Computed values

With HSE06 hybrid DFT, we obtain for the IrPtNi3Al5 (110) surface in P4mm (6.2 Å film) a computed band gap of 0.00 eV.

With HSE06 hybrid DFT, we obtain for Cd4HfSn3O12 in P-1 a computed band gap of 3.07 eV.